{"formula": "In2Al5As6Sb", "sg": "R3m", "case": "+0.75% axial strain in the [1-100] direction", "xc": "DFT-r2SCAN", "E_strain [meV/atom]": 0.429, "stress along the uniaxial loading direction (positive for tension) [GPa]": 0.738}
{"formula": "GaAl5P4As2", "sg": "Cm", "case": "-1% isotropic strain within the (001) plane", "xc": "GFN1-xTB (tight binding)", "E_strain [meV/atom]": 1.616, "mean in-plane normal stress in the tension-positive convention [GPa]": -1.225}
{"formula": "Hf2GeSiO8", "sg": "I-4", "case": "+1.5% isotropic strain within the (001) plane", "xc": "SevenNet-0 (machine-learned potential)", "E_strain [meV/atom]": 6.325, "mean in-plane normal stress in the tension-positive convention [GPa]": 6.498}
{"formula": "In7Te10", "sg": "R32", "case": "+1.5% biaxial strain parallel to (0001), zero out-of-plane strain", "xc": "DFT-r2SCAN", "E_strain [meV/atom]": 1.511, "mean in-plane normal stress in the tension-positive convention [GPa]": 0.438}
{"formula": "Ta2TiMoSi4", "sg": "Pmm2", "case": "+1% axial strain in the [010] direction", "xc": "SevenNet-l3i5 (machine-learned potential)", "E_strain [meV/atom]": 0.636, "stress along the uniaxial loading direction (positive for tension) [GPa]": 1.333}
{"formula": "Sr6Pt2Au", "sg": "P-31m", "case": "-1.2% isotropic strain within the (0001) plane", "xc": "PET-MAD-S 1.6 (machine-learned potential)", "E_strain [meV/atom]": 1.626, "mean in-plane normal stress in the tension-positive convention [GPa]": -0.566}
{"formula": "beta-NbPt3", "case": "-2.4% isotropic strain within the (010) plane", "xc": "PET-OMat-S (machine-learned potential)", "E_strain [meV/atom]": 24.90, "mean in-plane normal stress in the tension-positive convention [GPa]": -10.37}
{"formula": "In3Ga5Sb5As3", "sg": "Pmm2", "case": "+1.5% biaxial strain parallel to (100), zero out-of-plane strain", "xc": "PET-MAD-S 1.6 (machine-learned potential)", "E_strain [meV/atom]": 4.752, "mean in-plane normal stress in the tension-positive convention [GPa]": 1.723}
{"formula": "Sn2GeSi", "sg": "R-3m", "case": "+2.4% isotropic strain within the (11-20) plane", "xc": "DFT-r2SCAN", "remark": "doubtful", "E_strain [meV/atom]": 10.45}
{"formula": "PbGeTe6", "sg": "P4/mmm", "case": "+0.8% isotropic strain within the (110) plane", "xc": "DFT-PBEsol", "remark": "doubtful", "E_strain [meV/atom]": 0.752}
{"formula": "Ga4Te2SeS", "sg": "Pm", "case": "+2% axial strain in the [010] direction", "xc": "r2SCAN+D3(BJ)", "E_strain [meV/atom]": 2.701, "stress along the uniaxial loading direction (positive for tension) [GPa]": 1.494}
{"formula": "GdMnRuGe2", "sg": "I-4m2", "case": "+2% isotropic strain within the (001) plane", "xc": "PET-OMat-S (machine-learned potential)", "E_strain [meV/atom]": 6.420, "mean in-plane normal stress in the tension-positive convention [GPa]": 2.803}
{"formula": "VSe", "sg": "P63/mmc", "case": "+2% biaxial strain in the (0001) plane", "xc": "PET-OMat-S (machine-learned potential)", "remark": "not the ground state", "E_strain [meV/atom]": 6.067, "mean in-plane normal stress in the tension-positive convention [GPa]": 2.545}
{"formula": "Cu2HgSiSeTe3", "sg": "Cm", "case": "+1% biaxial strain in the (100) plane", "xc": "MACE-MPA-0 (machine-learned potential)", "E_strain [meV/atom]": 1.560, "mean in-plane normal stress in the tension-positive convention [GPa]": 0.892}
{"formula": "Hg3ZnSe4", "sg": "Amm2", "case": "+1% isotropic strain within the (100) plane", "xc": "DFT-r2SCAN", "E_strain [meV/atom]": 1.359, "mean in-plane normal stress in the tension-positive convention [GPa]": 0.816}
{"formula": "Ti4Mo3", "sg": "C2/m", "case": "-1.5% isotropic strain within the (100) plane", "xc": "SevenNet-l3i5 (machine-learned potential)", "E_strain [meV/atom]": 3.207, "mean in-plane normal stress in the tension-positive convention [GPa]": -2.238}
{"formula": "HfTi2Te6", "sg": "P-31m", "case": "-2.4% isotropic strain within the (0001) plane", "xc": "rev-vdW-DF2", "remark": "doubtful", "E_strain [meV/atom]": 8.969}
{"formula": "Zn6S3Se2Te", "sg": "R3m", "case": "+3% shear strain between [0001] and [1-100]", "xc": "DFT-PBEsol", "E_strain [meV/atom]": 1.521, "tangential stress [GPa]": 0.745}
{"formula": "In2Al2STe3", "sg": "P3m1", "case": "+2% biaxial strain parallel to (0001), zero out-of-plane strain", "xc": "rev-vdW-DF2", "E_strain [meV/atom]": 5.954, "mean in-plane normal stress in the tension-positive convention [GPa]": 1.479}
{"formula": "CdSn5O6", "case": "sheet, -0.8% biaxial strain in its plane", "xc": "DFT-PBEsol", "E_strain [meV/atom]": 1.120, "average in-plane stress σ2D (+ tensile, − compressive) [N/m]": -0.454}
{"formula": "BeO (beryllium oxide)", "sg": "P42/mnm", "case": "+1% isotropic strain within the (001) plane", "xc": "Tersoff (force field)", "E_strain [meV/atom]": 2.581, "mean in-plane normal stress in the tension-positive convention [GPa]": 4.747}
{"formula": "PdPt4", "sg": "C2/m", "case": "-1% axial strain in the [010] direction", "xc": "EAM (force field)", "E_strain [meV/atom]": 0.963, "stress along the uniaxial loading direction (positive for tension) [GPa]": -2.072}
{"formula": "Hf2ZrTiO8", "sg": "Pm", "case": "+3% uniaxial strain along [001], other dimensions held", "xc": "PET-MAD-S 1.6 (machine-learned potential)", "E_strain [meV/atom]": 7.102, "stress along the uniaxial loading direction (positive for tension) [GPa]": 3.867}
{"formula": "MnPt3Ni4", "sg": "P4/mmm", "case": "+1% isotropic strain within the (001) plane", "xc": "DFT-PBEsol", "remark": "not the ground state", "E_strain [meV/atom]": 1.479, "mean in-plane normal stress in the tension-positive convention [GPa]": 1.899}